First-principles data

crystal & system & functional & remark & result \\
\hline
normal spinel MgAl2O4 & Mg-site C (C_Mg) & DD-RSH-CAM & - & distance from the C atom to its nearest neighbour, O (charge -2) 1.27 Å; displacement of the C atom from the lattice site (charge -2) 1.71 Å \\
gas-phase ion-pair formation e⁻ + Ga(C5Me5)Me2 → Ga(C5Me5)Me⁺ + CH3⁻ + e⁻ & - & ωB97M-V//ωB97X-D3(BJ) & not checked against measurements & thermochemical threshold energy at 0 K 7.80 eV \\
iron at the coincidence-lattice interface of copper (111) with the (0001) face of β-phase Si3N4 & one solute per 0.50 nm² of interface, lattice-matched at 9:1 surface cells with a 0° twist, mismatch strain of -0.3% and -0.3% taken up by Si3N4 & GGA-PBEsol & the same calculation in r2SCAN missed its lab check; an idealized interface, with no sites tried inside the Si3N4; the conductor would break within itself first; the fracture surfaces are metastable; includes a transfer of charge that parted faces wouldn't have & Rice-Wang change in the work of separation per solute atom (negative if embrittling) (solute on the Si3N4 fracture surface) 0.13 eV \\
gas-phase reaction Zn(OMe)2 + NH3 → Zn(NH2)(OMe) + MeOH & - & ωB97M(2)//PBE0-D3(BJ) & not checked against measurements; the saddle lies below the separated products; the reactants first form a complex; the barrier from the reactants' complex may be much higher & activation enthalpy at 298 K (one step, from separated reactants) -7.2 kJ/mol \\
bare Ru(0001) & surface Ru atom (bonded to H and 9 Ru; level with the adsorbate-free surface's top heavy atom; one of 3 alike) beside the adsorbed product of the step aniline → NHPh* + H* (aniline dissociates at a bond to H), coverage 0.99 per nm² & PBEsol ΔSCF on r2SCAN+rVV10 geometries & its lab check passed, but had no case like this; the product may have lower forms & core-level Ru 3d5/2 binding energy (from the Fermi level, calibrated to one measured line) 279.70 eV; core-level Ru 3d5/2 binding-energy shift (relative to the substrate's own line) -0.29 eV \\
the gas-phase reaction PEt3 + NH3 → PEt2(NH2) + C2H6 & - & ωB97M(2)//PBE0-D3(BJ) & not checked against measurements & reaction enthalpy at 298 K -20.1 kJ/mol \\
hydroxylated monoclinic HfO2(001) surface (7.6 bridging OH/nm²) & surface Hf atom (bonded to 7 O; 1.5 Å below the surface's top heavy atom; one of 4 alike) & HSE06 ΔSCF on r2SCAN+rVV10 geometries & its lab check passed, but had no case like this; its calibration, in a metal, may not carry over; less sure for a transition metal in a compound & core-level Hf 4f7/2 binding energy (from the vacuum level, calibrated to one measured line) 21.54 eV \\
a shorted capacitor of polar (Pca21) Hf0.5Zr0.5O2 (001) between IrAl(110) electrodes & 8 cation planes thick, ordered alloy, CsCl-type IrAl strained to fit the film, abrupt single-domain model, polarization counted from cubic fluorite, polarized from bottom to top, with one O vacancy in the outermost layer at the bottom interface, one per 79 Å², neutral cell & r2SCAN+rVV10 & not checked against measurements & distance from the emptied site to the nearest Zr (after relaxation) 2.58 Å; distance from the emptied site to the nearest O (after relaxation) 2.39 Å; distance from the emptied site to the nearest Ir (after relaxation) 2.05 Å; distance from the emptied site to the nearest Hf (after relaxation) 2.14 Å; distance from the emptied site to the nearest Al (after relaxation) 1.82 Å \\
amorphous TiO2 with 4.1 OH per 100 Å² of surface & reaction O-H* + MoCl5 → O-MoCl4* + HCl at a full inhibitor layer of 3-hexyne (bound by hexyne + H* → C6H11*; 2.7 per nm²), less one molecule per cell,, lateral cell area 1.46 nm², under 10 Pa of gas & transition-state theory on rev-vdW-DF2//r2SCAN+rVV10 & not checked against measurements; an unconfirmed saddle; its electronic state is in doubt; one patch of a glass that a learned potential made; with estimated vibrations & Arrhenius activation energy of the reaction from the adsorbed state (400 °C) 1.09 eV; log10 of the rate constant of the reaction from the adsorbed state in s⁻¹ (400 °C) 5.1; log10 of the reverse rate constant in s⁻¹ (400 °C) 11.0; log10 of the reaction probability per collision (400 °C) -3.4 \\
low-density amorphous InGaZnO4 (4.75 g/cm³) & O atom (bonded to 1 In and 2 Ga at 1.82 to 2.09 Å) (the lower in coupling of 2 such), defect-free, melt-quenched sample 3 & r2SCAN with semicore states & such values missed their lab check; a learned potential made the glass & quadrupole coupling C_Q of ¹⁷O 3.83 MHz \\
2H-MoTe2 & Te-site Bi (Bi_Te), Δμi = 0 for all elements, relative to the elemental phases & rev-vdW-DF2 with HSE06 band edges & not checked against measurements & formation energy with Fermi level in mid gap 1.17 eV; most stable charge with Fermi level in mid gap -1 e \\
Ga adatom on a free-standing 1H-MoS2 monolayer with a nearest-neighbour S divacancy in the top layer & - & r2SCAN+rVV10 & this method missed its lab check & binding energy (at its deepest site, against the free atom, positive if bound) 2.57 eV; energy relative to the free atom (at the transition state for passing through) 0.85 eV; energy relative to bulk Ga (at its deepest site) 0.47 eV; energy relative to bulk Ga (at the transition state for passing through) 3.88 eV; energy relative to an adatom on the pristine sheet (at its deepest site) -1.15 eV; energy relative to an adatom on the pristine sheet (at the transition state for passing through) 2.27 eV \\